Simulation summary

Calculations on CaCoP in P4/nmm with r2SCAN+rVV10 yield an average Bader volume of Ca of 17.1 Å3, an average Bader volume of Co of 11.4 Å3 and an average Bader volume of P of 27.6 Å3. Calculations on KAg₂MnBr₆ in P1 with HSE06 hybrid DFT yield a calculated Eg (direct) of 0.41 eV. Calculations on ordered Sc₃Ga₀.₅Al₀.₅ in P4/mmm with r2SCAN meta-GGA yield a free-carrier plasma energy without interband screening of 2.84 eV, an energy of the lowest plasmon mode of 13.52 eV, a LSPR quality factor −ε′/ε″ (λ = 633 nm) of 0.34, a solar absorptance of an opaque sample of 43 %, a luminous transmittance of a 10 nm thick film of 35 % and a hyperbolic bandwidth of 0.00 eV. With r2SCAN meta-GGA, we obtain for CsAlP₂O₇ in P2₁/c a calculated Eg of 6.24 eV. Calculations on C4H18Cl2CuN10O2 in P-1 with r2SCAN+rVV10 shifted to the HSE06 gap yield a long-wavelength refractive index of 1.64, a clamped-ion dielectric permittivity ε(∞) of 2.68, a n at 589 nm of 1.66, a long-wavelength Δn of 0.224, a double refraction for 589 nm light of 0.237 and an Abbe number of 54. With HSE06 hybrid DFT, we obtain for CeZr₂MoO₈ in Cmmm a calculated Eg (direct) of 1.69 eV. With r2SCAN+rVV10, we obtain for BaScAs in P4/nmm a worst-axis ρ0λ of 45.9 ×10⁻¹⁶ Ω m² and a spin polarisation of the current of 14 %. Calculations on NiPdGe₂ in Pmn2₁ with r2SCAN meta-GGA yield a C_abs/V of a small sphere in water (400–700 nm) of 13 μm²/μm³ and a C_abs/V of a small sphere in water (700–1350 nm) of 5.4 μm²/μm³. With r2SCAN+U, we obtain for TlMnMoF6 in P-31c a local magnetic moment on Mn of 4.29 Bohr magnetons, a local magnetic moment on Mo of 1.77 Bohr magnetons and a local magnetic moment on F of 0.05 Bohr magnetons. Calculations on InHfIrO6 in P42nm with r2SCAN meta-GGA yield an effective mass of electrons of 6.30 m0. Calculations on Mg₂ZnBN₃ in P6₃/mmc with r2SCAN shifted to the HSE06 gap yield a n(E ⊥ c) at 589 nm of 2.29 and a n (E ∥ c, λ = 589 nm) of 2.12. Calculations on Al₃Te₃I in Pnma with r2SCAN+rVV10 yield an electron effective mass along b of 0.19 m0, an electron effective mass along the a axis of 0.71 m0 and a conduction-band effective mass along c of 1.1 m0.